Compound; System; Theory; Remark; Shortest interfacial H-O bond, adsorbate H to substrate O [Å]
atomic H on hydroxylated monoclinic HfO2(001) bearing 7.6 bridging OH per square nanometre; at an adsorbate coverage of 0.95 per square nanometre; r²SCAN+rVV10; -; 0.96
H adatom on the bare α-Al2O3(1-102) surface; at an adsorbate coverage of 0.82 per square nanometre; r²SCAN+rVV10; -; 0.99
atomic H adsorbed on dried amorphous SiO2, with strained, exposed Si and 1.4 free OH per nm²; at an adsorbate coverage of 0.69 per square nanometre; r²SCAN+rVV10; "one small patch, and a learned potential made the glass; the surface is metastable, as it has a lower form; a bond of the surface opens"; 0.96
atomic H adsorbed on fluorinated bixbyite In2O3(111), with 10.1 F per nm²; at an adsorbate coverage of 0.56 per square nanometre; r²SCAN+rVV10; "a self-trapped state could be lower; the gap nearly closes, so it's sensitive to the cell and method; one of several forms of this termination"; 0.99
atomic H on hydroxylated monoclinic ZrO2(001) bearing 7.5 bridging OH per square nanometre; at an adsorbate coverage of 0.93 per square nanometre; r²SCAN+rVV10; -; 0.96
H adatom on GaN(0001) with 3/4 of the top-layer Ga atoms capped by OH and 1/4 by H2O; at an adsorbate coverage of 0.95 per square nanometre; r²SCAN+rVV10; "a self-trapped state could be lower; the gap nearly closes, so it's sensitive to the cell and method; distant slab atoms move, so it may depend on the cell's size; the slab has an unscreened polarization field; the surface is metastable, as it has a lower form"; 1.02
atomic H adsorbed on hydroxylated rutile SnO2(110), with 4.7 terminal OH and 4.7 bridging OH per nm²; coverage 0.78 per nm²; r²SCAN+rVV10; "a self-trapped state could be lower; the gap nearly closes, so it's sensitive to the cell and method; a bond of the surface opens"; 0.97
atomic H adsorbed on fluorinated bixbyite Y2O3(111), with 9.3 F per nm²; at an adsorbate coverage of 0.52 per square nanometre; r²SCAN+rVV10; "a self-trapped state could be lower; the gap nearly closes, so it's sensitive to the cell and method; one of several forms of this termination"; 0.96